DFT results

r2SCAN+rVV10 run on TiN (100) on top of LaP (100) (remark: this method failed a lab check: work of separation) finished: interfacial work of separation = 0.881 J m-2
r2SCAN+rVV10 run on Pm-3m PbTiO3(110) on Pm-3m BaSnO3(100), fit 4 finished: interfacial work of separation = 1.39 J m-2, shortest nearest-neighbor distance across the interface = 2.04 Å, dipole potential step across the interface = -0.467 eV
r2SCAN+rVV10 run on Al (100) on top of Cu2S (101) (remark: this method failed a lab check: work of separation) finished: interfacial work of separation = 1.73 J m-2
r2SCAN+rVV10 run on P4/nmm LaCuOSe(102) on P-3m1 CaMg2Sb2(0001) finished: interfacial work of separation = 0.888 J m-2, shortest nearest-neighbor distance across the interface = 1.99 Å, dipole potential step across the interface = -0.208 eV
r2SCAN+rVV10 run on TaMoN (001) on top of Mo (100), lattice match 4 finished: interfacial work of separation = 3.18 J m-2, shortest nearest-neighbor distance across the interface = 2.14 Å, Φ(film) − Φ(substrate) = -1.02 eV
r2SCAN+rVV10 run on Mo (111) on top of Nd2O2S (0001) (remark: this method failed a lab check: work of separation) finished: interfacial work of separation = 1.78 J m-2
r2SCAN+rVV10 run on F-43m ZnTe(110) on P3121 BaZnO2(10-10), fit 2 finished: interfacial work of separation = 1.02 J m-2, shortest nearest-neighbor distance across the interface = 1.87 Å, dipole potential step across the interface = 1.53 eV
r2SCAN+rVV10 run on R-3m RbLaSe2(10-14) on R-3m RbNdSe2(10-14) finished: interfacial work of separation = 0.890 J m-2, shortest nearest-neighbor distance across the interface = 3.00 Å, dipole potential step across the interface = -0.127 eV
r2SCAN+rVV10 run on NaMgAs (001) on top of tetragonal ZrO2 (001) finished: interfacial work of separation = 0.462 J m-2, shortest nearest-neighbor distance across the interface = 2.23 Å, dipole potential step across the interface = -1.14 eV
r2SCAN+rVV10 run on Ga2AsP (112) [zincblende (110)] on top of cubic GaN (110) finished: interfacial work of separation = 1.61 J m-2, shortest nearest-neighbor distance across the interface = 1.93 Å, dipole potential step across the interface = 0.187 eV
r2SCAN+rVV10 run on Pd13Te3 (100) on top of TiN (100) finished: interfacial work of separation = 2.04 J m-2, shortest nearest-neighbor distance across the interface = 2.06 Å, Φ(film) − Φ(substrate) = 1.92 eV
r2SCAN+rVV10 run on cubic ZnS (110) on top of CuScO2 (11-20) finished: interfacial work of separation = 0.940 J m-2, shortest nearest-neighbor distance across the interface = 2.04 Å, dipole potential step across the interface = 1.56 eV
r2SCAN+rVV10 run on NaF (100) on top of InGaSb2 (001) [zincblende (100)] finished: interfacial work of separation = 0.301 J m-2, shortest nearest-neighbor distance across the interface = 2.11 Å, dipole potential step across the interface = -1.90 eV
r2SCAN+rVV10 run on BeTe (110) on top of BP (110) finished: interfacial work of separation = 0.923 J m-2, shortest nearest-neighbor distance across the interface = 2.02 Å, dipole potential step across the interface = -1.07 eV
r2SCAN+rVV10 run on hexagonal MoS2 (0001) on top of Si (110), lattice match 3 finished: interfacial work of separation = 0.213 J m-2, shortest nearest-neighbor distance across the interface = 2.47 Å, dipole potential step across the interface = 0.0288 eV
r2SCAN+rVV10 run on TbMg (100) on top of ZnSe (100) (remark: this method failed a lab check: work of separation) finished: interfacial work of separation = 2.76 J m-2